A surface Ir atom (bonded to 9 Ir, and to N of the adsorbate; 1.0 Å below the adsorbate-free surface's top heavy atom; one of 2 alike) beside intact adsorbed Sn(NMe2)4 on Ir(111), with a quarter layer of O in fcc hollows (2×2) (coverage 0.98 per nm²) was studied in r²SCAN ΔSCF on r²SCAN+rVV10 geometries (remark: its lab check passed, but had no case like this; partly dissociated, with a bond stretched by over 18%), where its core-level Ir 4f7/2 binding energy (from the Fermi level, calibrated to one measured line) equals 60.45 eV, its core-level Ir 4f7/2 binding-energy shift (relative to the substrate's own line) equals -0.36 eV, its initial-state part of the Ir 4f7/2 shift (relative to the substrate's own line) equals -0.47 eV and its final-state (screening) part of the Ir 4f7/2 shift (relative to the substrate's own line) equals 0.11 eV.